Within LAK on r²SCAN geometries, an In atom (neighbours O at 2.07, 2.16, 2.21 and 2.21 Å; nearest metal In at 3.08 Å; 1.99 Å from the defect) with the most spin in its sphere at an O vacancy (charge +1; the missing O was bonded to 3 In and 1 Ga; nearest metals In at 2.0 Å, In at 2.1 Å, In at 2.4 Å, Ga at 2.4 Å and Ga at 2.9 Å) in amorphous InGaZnO4 (remark: a learned potential made the glass; this form is never the stable one in HSE06) is found to have an atomic s spin population ρs in the PAW sphere of 0.152 electrons, an α minus β p-electron population in the atom's PAW sphere of 0.103 electrons and a d-projected spin population within the atomic PAW sphere of 0.001 electrons.
Within HSE06 on r²SCAN geometries, an O atom (neighbours Ga at 1.87 Å (which has 4 O), Zn at 1.89 Å (4 O), Zn at 1.96 Å (3 O); 2.84 Å from the defect) at an O vacancy (charge +1; the missing O was bonded to 1 In and 2 Zn; nearest metals Zn at 1.8 Å, In at 1.9 Å, Zn at 1.9 Å, Zn at 2.9 Å and In at 3.0 Å) in amorphous In-Ga-Zn oxide (In:Ga:Zn = 1:1:4) (remark: a learned potential made the glass; this form is never the stable one in HSE06) is found to have an atomic s spin population ρs in the PAW sphere of 0.004 electrons and an α minus β p-electron population in the atom's PAW sphere of 0.060 electrons.